Calculated properties

Bi<sub>2</sub>Sc<sub>2</sub>SeTe (#99), +1% biaxial strain parallel to (100) / HSE03 / total energy per atom referenced to zero strain: 1.410 meV atom⁻¹ / mean biaxial stress (tension positive): 0.936 GPa
LaPtSbO6 (P312) / HSE / volume per atom: 13.8 Å³ per atom
rock-salt InP (Fm-3m) / LDA / near-Fermi-level density of states (DOS, window half-width ≈ 0.2 eV): 0.553 states/eV per atom / average v<sub>F</sub>: 7.526 10⁵ m/s
Na2CuF4 (P21/c), +2.4% biaxial strain in the (010) plane, other dimensions held / GGA-PBEsol / maximum spin magnetic moment on a single atom: 0.701 μB / mean biaxial stress (tension positive): 2.388 GPa
Ba<sub>2</sub>TiSnO<sub>6</sub> (barium titanium tin oxide) (#225) / MACE-MPA-0 (machine-learned potential) / enthalpy of formation: -2.78 eV/atom
In<sub>2</sub>Pb<sub>7</sub> intermetallic (#162) / SevenNet-0 (machine-learned potential) / VRH shear modulus G: 3.58 GPa / Young's modulus (Voigt–Reuss–Hill average): 10.40 GPa / elastic constant C<sub>11</sub>: 42.57 GPa / elastic constant C<sub>12</sub>: 32.83 GPa / elastic constant C<sub>13</sub>: 30.82 GPa / elastic constant C<sub>33</sub>: 42.64 GPa
K<sub>2</sub>TaAlO<sub>6</sub> (potassium tantalum aluminum oxide) (#123), P4/mmm-type order, 67% pairs of dissimilar atoms / PBEsol+SOC / near-Fermi-level density of states (DOS, window half-width ≈ 0.4 eV): 0.658 states/eV per atom / energy relative to the Fm-3m ordering: 17.71 meV atom⁻¹
Ti2V2C3N (R-3m) / MACE-MPA-0 (machine-learned potential) / bulk elastic modulus: 304 GPa
LaCuGe (lanthanum copper germanide) (#187), +1.5% biaxial strain parallel to (0001) / WC / near-Fermi-level density of states (DOS, window half-width ≈ 0.2 eV): 0.653 states/eV per atom / average v<sub>F</sub>: 2.618 10⁵ m/s / total energy per atom referenced to zero strain: 5.434 meV atom⁻¹ / mean biaxial stress (tension positive): 2.584 GPa
NiWO4 (P2/c), -1% biaxial strain in the (010) plane / HSE / calculated VBM–CBM gap: 3.34 eV [experiment: unstrained NiWO4 (wolframite, P2/c): band gap = 2.97 eV]
Pb2ZnS2Se (Cmc21), -1.5% biaxial strain in the (001) plane / GGA-PBEsol / hole effective mass m<sub>h</sub>* harmonically averaged over directions: 0.815 m0 / total energy per atom referenced to zero strain: 3.240 meV atom⁻¹ / mean biaxial stress (tension positive): -1.190 GPa
TiCrSb (titanium chromium antimonide) (#62), in the unit cell of ZrCrSb / HSE (remark: doubtful) / net magnetic moment μ: 0.00 μ_B/atom